Crystal & Symmetry & System & lab value & Functional & Remark & Result \\
\hline
GeSiO₄ & Pmn2₁ & (100) facet, 4.2 Å film & - & HSE06@PBE & - & theoretical smallest direct gap 2.076 eV \\
beta-PbO & Pbcm & neutral Pb vacancy, 32-atom cell & undoped PbO (orthorhombic, Pbcm): band gap = 2.7 eV (indirect) & DFT (LDA) & - & theoretical widest gap near the Fermi level 0.974 eV; theoretical gap between filled and empty levels 0.974 eV \\
Zr₂Si & I4/mcm & - & formation enthalpy = -210 kJ/mol (298 K) & DFT (PBE) & doubtful: it includes the strain energy of another functional's geometry & formation energy -0.8 eV/atom \\
AlInMgO₄ & R3m & (11-20) facet, 6.6 Å film & - & MACE-MPA-0 (machine-learned potential) & - & surface energy 1.1 J/m2 \\
SnGeSeTe & R3m & (11-20) facet, 4.2 Å film & - & DFT (PBEsol) & - & electron affinity 3.9 eV \\
Ge3N4 & P31c & O substituting for N (site 4 of 4), 1 in 16 & - & rSCAN & - & theoretical widest gap near the Fermi level 1.937 eV; theoretical gap between filled and empty levels 0.000 eV \\
CoB & - & film, in (010) orientation,, about 11 Å thick, with C for the outermost B & - & RPBE & - & net magnetic moment 0.1 μB/atom \\
CoFe₂ & Fmmm & (010) facet, 7.9 Å film & - & DFT (PBEsol) & - & mean distance to the nearest neighbour 2.389 Å; distance between the film's outermost nuclei 5.984 Å; shortest distance between two atoms 2.339 Å \\
MoS₂ & - & nanosheet & - & DFT (PBE) & - & ionization energy 6.0 eV \\
Ru₂LaP₂ & I4/mmm & (101) facet, 3.8 Å film & - & PBE+rVV10L & - & work function 4.5 eV \\
Ga₂InP₃ & P3m1 & Hᵢ⁰ center, 24-atom cell, from the pure elements & - & SevenNet-0 (machine-learned potential) & - & formation energy 0.7 eV \\
H₂CdO₂ & - & nanosheet & - & DFT (r2SCAN) & - & electron affinity 1.6 eV \\
TiZrC & R3m & - & - & DFT (PBEsol) & - & volume 15 Å³/atom \\
vacancy-ordered double perovskite Rb2SnBr6 & Fm-3m & (111) surface, 19.1 Å film & - & revPBE+D3(BJ) & - & theoretical smallest direct gap 1.471 eV \\
Ti₈Si₇Ge & C2/m & - & - & DFT (PBEsol) & - & lattice constant a 8.322 Å; lattice constant b 7.246 Å; lattice constant c 7.582 Å \\
GaAlCdTe₄ & I-4 & - & - & PET-OMAD-S (machine-learned potential) & - & volume 32 Å³/atom \\